Calculated properties

With DFT (r2SCAN), we obtain for Cu7AuIn [Imm2, orthorhombic] (remark: doubtful: it includes the strain energy of another functional's geometry) an Au8In–Cu8In mixing energy (C2/m endmembers as reference) of -14.52 meV/atom.